Computed values

Q: What does r2SCAN give for a neutral boron interstitial defect (B_i) in InC in Fm-3m (supercell of 32 atoms)?
A: The largest shift of a host atom is 0.673 Å.

Task: estimate the r2SCAN result for a neutral hydrogen interstitial defect (H_i) in sulvanite-type Cu3TaS4 (supercell of 32 atoms).
Answer: largest shift of a host atom 0.491 Å